Formula  Space group  Case  Theory  Remark  Result
perovskite (BaTiO3)_8 cell with Sc occupying 1 and Nb occupying 1 of the Ti positions  -  lowest arrangement found, stress-free, space group Cm  DD-PBE0 on r²SCAN+rVV10 geometries  not checked against measurements  theoretical Eg 3.54 eV
zinc-blende GaP  -  vacancy–tellurium complex (VGa–TeP), charge +1, spin 3/2, about C3v symmetry, nucleus: P with 3 Ga at 2.35 to 2.37 Å, with the most spin, mean of 3 alike  DD-PBE0 on HSE06 geometries  the ground state is unsure; the isotropic part lacks core polarization  A_iso(³¹P) 88.5 MHz; anisotropic part of the ³¹P hyperfine tensor, (A∥ − a_iso)/2 65.3 MHz
gaseous AlMe2(CH2SiMe3)  -  name: dimethyl(trimethylsilylmethyl)aluminium  binary-encounter-Bethe (BEB) theory on G0W0 levels//ωB97X-D3(BJ)  this method missed its lab check  maximum total electron-impact ionization cross section 26.3 Å²
initially clean (100) surface of ZrN after 7.2 N per nm² have each been replaced by 2 O  -  reaction N(surface) + 2 H2O(g) → 2 O(surface) + NH3(g) + 1/2 H2(g), 0.84 nm² cell  r²SCAN+rVV10  not checked against measurements; a rebuilt layer, which a real surface needn't reach  mean ΔE_rxn from zero up to this coverage -3.01 eV; mean differential reaction energy over the coverage step from 4.8 per nm² to this coverage -4.02 eV
transition state for N diffusion into Ru(10-11)  -  the most weakly bound atom of an adsorbed layer of 4.5 N atoms/nm² (3 per cell), with the others left on the surface, between its most stable site on the surface and that up to 2.15 Å deep  rev-vdW-DF2  -  largest shift in a host atom's position caused by all nitrogen atoms in the cell 0.89 angstrom; elastic energy stored in the cell's host lattice by all its nitrogen atoms 1.71 eV
the aqueous cleavage of the Zr-O bond of Zr(OH)3-OSi(OH)3 (a cluster model of a silicate of Zr) by H2O2 (keeping its O-O bond)  -  3 further explicit waters, etchant at 1 mol/L, a path on which the metal first binds the new group  ωB97M-V/SMD//B3LYP-D4  this method missed its lab check; the change with temperature is unreliable; the metal has fewer neighbors than in many solids, so may react far more easily than its film; the metal may hold too few waters; ωB97M-V's barriers on metals are below measured ones; forms with a further bridge, which can be much lower, were left out  Gibbs free energy of activation ΔG‡ at 80 °C for the greatest climb from the reactants or any previously reached minimum 58.4 kJ mol⁻¹; log10 of the pseudo-first-order Eyring rate constant per bond in s⁻¹ at 80 °C and 1 mol/L etchant 4.2
HfN  Fm-3m  randomly distributed F_N substitutional defects, 2.9 per 100 lattice sites, or 6% of the N sites, atoms at rest, averaged over directions  r²SCAN + Kubo-Greenwood on PBEsol geometries  -  ρ_res 29.1 μΩ cm; ratio of residual resistivity ρ0 to defect content 10 μΩ cm per % of sites
an N vacancy with added 2 H near the interface of pseudomorphic Al0.25Ga0.75N on GaN(0001)  -  1.6 Å into the GaN from interface 1, the Ga face, (0001), of GaN against Al0.25Ga0.75N  DFT-HSE06  one site in one model; shallow levels aren't counted; the passivant doesn't stay bonded at the defect; its depth differs with its charge  stable charge state q at EF = EV (GaN) 3 e; most stable defect charge when the Fermi energy is at the bottom of the GaN conduction band 1 e
Si dangling bond (backed by one Ge, one O and one Si) with P in place of the Si near the interface of SiO2 on Si0.5Ge0.5(001) strained to Si  -  0.7 Å into the Si0.5Ge0.5 from interface 2  HISS  one site in one model; not checked against measurements  passivation reaction energy (negative if exothermic) exchanging atoms with black P and Si (Fermi level at mid-gap of Si0.5Ge0.5) -0.17 eV
the gas-phase reaction Ru(dmpd)2 + Si(NH2)4 → Ru(dmpd)(NH2) + Si(NH2)3(CH(C(CH2)(CH3))2)  -  second reactant: a molecular model of an amino group; surface modeled: silicon nitride; dmpd: 2,4-dimethylpentadienyl  ωB97M-V//ωB97X-D3(BJ)  not checked against measurements; the saddle lies below the separated products; another of the model's groups binds in the highest saddle, which may lie too low; a lower saddle may exist  activation enthalpy at 298 K relative to the separated reactants on the singlet surface 174.3 kJ mol⁻¹
amorphous oxide of Ga and Zn in the atomic ratio 1:5  -  O atom (neighbours Ga at 1.94 Å (which has 3 O), Zn at 1.99 Å (4 O), Zn at 2.04 Å (4 O), Zn at 2.05 Å (4 O); 3.47 Å from the defect) at an O vacancy holding one H (charge -1; as H on metal; the missing O was bonded to 1 Ga and 3 Zn; nearest metals Ga at 1.6 Å, Zn at 1.7 Å, Zn at 2.1 Å, Zn at 2.2 Å and Zn at 3.0 Å)  DFT-r2SCAN  not checked against measurements; a learned potential made the glass; it may ionize in a larger cell; metals trap two of the electrons, and in HSE06 such forms are almost never as stable as charge +1; without the cell's charged background, about 0.2 eV higher per unit of positive charge; with the core hole its sign may differ  initial-state O 1s binding energy relative to the average for oxygen in the defect-free film 0.05 eV; initial-state O 1s core-level binding energy shift relative to the same atom in the defect-free structure -0.55 eV
Br loss from NbBr5* to give NbBr4* and Br* on the Si-terminated (10-12) facet of NbSi2 already carrying 5.2 I adatoms per nm²  -  1.53 nm² cell  optB88-vdW//rev-vdW-DF2  the same calculation in rev-vdW-DF2 missed its lab check on clean surfaces' barriers; the saddle has no imaginary mode on a rigid slab; the surface itself rearranges; the layer rearranges into a higher form than its reference, and a lower one may exist; it binds differently on the clean surface  change in transition-state energy from the clean surface, with both energies relative to the gas 3.12 eV
Ni3Al  Pm-3m  L12 structure, in shear on (111) along [1-10], other stresses relaxed  DFT-PBEsol  -  total magnetic moment per 4-atom cell at 0% shear strain 0.72 μB; total magnetic moment per 4-atom cell at 1.4% shear strain 0.72 μB; total magnetic moment per 4-atom cell at 3.5% shear strain 0.70 μB; total magnetic moment per 4-atom cell at 7% shear strain 0.63 μB; total magnetic moment per 4-atom cell at 10.5% shear strain 0.46 μB; total magnetic moment per 4-atom cell at 14% shear strain 0.00 μB
gaseous CrF3  -  name: chromium trifluoride  G0W0@ωB97X-D3(BJ)//ωB97X-D3(BJ)  not checked against measurements  ionization energy of occupied level 7, counted from the highest, degenerate levels grouped 16.8 eV; ionization energy of occupied level 8, counted from the highest, degenerate levels grouped 36.7 eV
InGaZnO4  P2/m  Al on Ga's site next to interstitial O, with its cations ordered, net spin 1 μB at charge -1 and 0 μB at charge -2, in a metastable form at charge -2  HISS  one charge is never the lowest (negative U); the pair isn't bound at some charges; one vibration describes it poorly; from an extrapolated curve; such barriers missed their lab check, and real ones can be far lower  classical hole capture barrier at charge -2 from the configuration coordinate diagram 1.00 eV
amorphous oxide of Ga and Zn in the atomic ratio 2:1  -  O atom (bonded to 2 Ga and 1 Zn; to 2 Ga and 2 Zn without the defect; 2.68 Å from the defect) at an O vacancy holding one H (charge +1; as H on metal; the missing O was bonded to 2 Ga and 2 Zn; nearest metals Ga at 2.2 Å, Zn at 2.4 Å, Ga at 2.4 Å, Zn at 2.6 Å and Ga at 3.5 Å)  DFT-r2SCAN  such values missed their lab check; a learned potential made the glass  ¹⁷O C_Q 5.14 MHz; ηQ 0.41